{"compound": "triclinic C10H14O4Pt", "space_group": "#2", "system": "-1.6% biaxial strain in the (001) plane", "method": "HSE06+D3", "remark": "doubtful", "hole mass (harmonic mean over directions) [m_e]": 1.954}
{"compound": "orthorhombic Pb3SnS2Se2", "space_group": "#25", "method": "r2SCAN meta-GGA", "remark": "doubtful: the gap is so narrow that the bands may be inverted", "hole mass (harmonic mean over directions) [m_e]": 0.099}